| crystal | space group | functional | remark | theoretical bandgap energy [eV] |
|---|---|---|---|---|
| Ba₂Ca₂Sb₂O | I4/mmm, no. 139 | DD-r²SCANH with spin-orbit coupling | - | 1.00 |
| AgSi₂As₃ | Cc, no. 9 | HSE06+D3 | - | 0.63 |
| Nd₃WCr₂B₁₂ | Cmmm, no. 65 | r²SCAN | 4f levels left out | 0.00 |
| Zn₂HfSnN₄ | Pc, no. 7 | GGA-PBEsol | - | 1.26 |